First-principles data

gaseous SiMe(OMe)3, name: trimethoxy(methyl)silane by CCSD(T)//ωB97X-D3(BJ) (remark: not checked against measurements) -> IE_v 10.54 eV, ionization energy (adiabatic) 9.71 eV
gaseous GaFI2, name: fluorodiiodogallium by ωB97M-V//ωB97X-D3(BJ) -> IE_v 10.07 eV